Calculated properties

Calculations on the (100) face of MgIrP (#62) (9.5 Å slab) with r²SCAN+SOC yield a work function φ of 4.47 eV.
With HSE06, we obtain for the (0001) face of ZrTi$_{6}$Ge$_{4}$ (#166) (7.0 Å slab) a work function φ of 4.53 eV.
With N12-SX, we obtain for a Ga$_\text{Zr}$ center in cubic ZrV$_{2}$O$_{7}$ (#205) (1 of 4 replaced) (remark: doubtful: the k-mesh, or the interpolation on it, may be too coarse) a computed largest eigenvalue gap in the neighborhood of the Fermi level of 3.452 eV. When undoped ZrV2O7 (Pa-3) is measured, the optical gap is 2.05 eV (ceramic, 298 K, UV-vis absorption).
Calculations on a neutral Pt$_\text{i}$ center in Ti$_{3}$Pt$_{4}$Si$_{4}$ (#12) (33-atom supercell, referenced to the pure elements) with PBEsol yield a defect formation enthalpy ΔH$_{f}$ of 1.08 eV.
With r2SCAN, we obtain for the (100) face of YbNi$_{2}$Ge$_{2}$ (#139) (4.0 Å slab) a work function φ of 4.18 eV.
Calculations on an As$_\text{N}$ center (3-fold site) in hexagonal W$_{2}$N$_{3}$ (1 of 24 replaced) with SG4 (remark: doubtful: it includes the strain energy of another functional's geometry) yield an energy of substitution of -0.55 eV.
Calculations on Ba2MgAsSb (Cmc21) with HSE06 yield a lattice parameter along the a axis of 4.784 Å, a b lattice parameter of 18.30 Å, a c lattice constant of 8.072 Å, a calculated density of 4.659 g/cm3, a mean nearest-neighbour (NN) spacing of 3.052 Å and a smallest interatomic separation of 2.832 Å.
Calculations on a neutral O$_\text{i}$ center in VPt$_{6}$Pd (#123) (32 atoms/cell) with OFR2 yield a near-Fermi-level density of states (DOS, window half-width ≈ 0.4 eV) of 1.036 states/eV per atom.
Calculations on a B$_\text{Ge}$ center in Be$_{2}$Ge$_{2}$PAs$_{3}$ (#5) (1 of 8 replaced) with PBEsol (remark: doubtful) yield an energy of substitution of 0.87 eV.
With PBEsol, we obtain for Nb substituting for Ga in hexagonal YGaO3 (P63cm) (1 in 6) an energy of substitution of -0.13 eV.
With HSE06, we obtain for the (001) surface of La2PtPd2 (Immm) (4.0 Å film) a near-Fermi-level density of states (DOS, window half-width ≈ 0.2 eV) of 0.700 states/eV per atom.
Calculations on SrIrSi$_{2}$Ge (#42) with r2SCAN yield a mean nearest-neighbour (NN) separation for silicon of 2.386 Å.
With HLE17, we obtain for SrCa$_{2}$O$_{3}$ (#164) an orientationally averaged effective hole mass (harmonic average) of 1.043 m0.
Calculations on La$_{3}$YBiSb$_{3}$ (#38) with PBEsol yield a volume per atom of 32.7 Å^3/atom.
With PBEsol, we obtain for the (001) face of AuAlS$_{2}$ (#15) (8.8 Å slab) a computed lowest direct bandgap of 1.748 eV.
Calculations on a neutral Al$_\text{Li}$ center in LiAl$_{5}$O$_{8}$ (#212) (56 atoms/cell) with HSE06 yield a computed largest eigenvalue gap in the neighborhood of the Fermi level of 6.696 eV and a computed ε(lowest unoccupied) − ε(highest occupied) of 0.000 eV.